Within r2SCAN, GaLaPt4 [Cmmm, No. 65] is found to have a plasma frequency of 4.24 eV, an RMS Fermi velocity of 6.80 ×10⁵ m/s, a ρ0 × λ of 19.6 ×10⁻¹⁶ Ω m², a minimum plasma energy ħω_p of 4.08 eV, a maximum Drude plasma frequency of 4.51 eV and a ρ × λ (best axis) of 19.1 ×10⁻¹⁶ Ω m².

Ga8SnZn6 [R-3, No. 148] was studied in r2SCAN, where its plasma frequency equals 6.84 eV, its RMS Fermi velocity equals 10.0 ×10⁵ m/s, its ρ0 × λ equals 11.3 ×10⁻¹⁶ Ω m², its minimum plasma energy ħω_p equals 5.26 eV, its maximum Drude plasma frequency equals 7.51 eV and its ρ × λ (best axis) equals 9.71 ×10⁻¹⁶ Ω m².

Within r²SCAN+U, Ce3LiNa4O8 [R-3m, No. 166] is found to have a plasma frequency of 0.30 eV, an RMS Fermi velocity of 0.34 ×10⁵ m/s, a ρ0 × λ of 189 ×10⁻¹⁶ Ω m², a minimum plasma energy ħω_p of 0.05 eV, a maximum Drude plasma frequency of 0.37 eV and a ρ × λ (best axis) of 127 ×10⁻¹⁶ Ω m².

CrCu5Ga2 [P4/mmm, No. 123] was studied in r2SCAN, where its plasma frequency equals 4.09 eV, its RMS Fermi velocity equals 5.43 ×10⁵ m/s, its ρ0 × λ equals 16.8 ×10⁻¹⁶ Ω m², its minimum plasma energy ħω_p equals 4.05 eV, its maximum Drude plasma frequency equals 4.11 eV and its ρ × λ (best axis) equals 16.6 ×10⁻¹⁶ Ω m².